| formula | space group | functional | enthalpy of formation [eV per atom] |
|---|---|---|---|
| cubic Mo₂O₇Sr | Pa3̄ | r²SCAN | -2.42 |
| NaCl-type thorium monoantimonide | - | r2SCAN+rVV10 | -1.09 |
| Tl6Se2S | P-3 | HSE06+D3 | -0.36 |
| orthorhombic GeO₂Zn | P2₁2₁2₁ | r²SCAN | -1.47 |